r²SCAN ΔSCF on HSE06 geometries run on nitrided SiO2 on Si(110), Si atom (bonded to 4 Si at 2.36 Å; 8.6 Å into the Si from the interface) in a stack (remark: atoms' shifts narrowly missed their lab check; one small model of the interface; the frozen core made Si's shifts 12% too large in test molecules) finished: Si 2p XPS peak shift towards higher binding energy from the average position inside the elemental silicon = 0.01 eV
HSE06 ΔSCF run on HfO₂/SiO₂ on a (001)-oriented silicon substrate, Si atom (bonded to 3 O at 1.63 to 1.65 Å and 1 Si at 2.47 Å; 1.4 Å from the defect's centre; 2.2 Å into the amorphous SiO2 from the Si/SiO2 interface at the channel's lower face) at an O vacancy (charge 0; 0.9 Å into the amorphous SiO2 from the Si/SiO2 interface at the channel's lower face) in a stack (remark: atoms' shifts narrowly missed their lab check; one small model of the interface; the frozen core made Si's shifts 12% too large in test molecules) finished: Si 2p CLS vs. the same atom with the defect absent = -0.88 eV